Calculated properties

Mg3S3Se2Zn2 (R3m) by SevenNet-l3i5 (machine-learned potential) => Hill-averaged shear modulus GH 18.43 GPa, E_Hill 49.78 GPa, second-order elastic constant C11 87.63 GPa, second-order elastic constant C12 43.51 GPa, second-order elastic constant C13 36.90 GPa, second-order elastic constant C33 89.48 GPa
MnO2Zn (Pmc2_1) by rigid-ion Morse (force field) => Hill-averaged shear modulus GH 25.80 GPa, E_Hill 71.96 GPa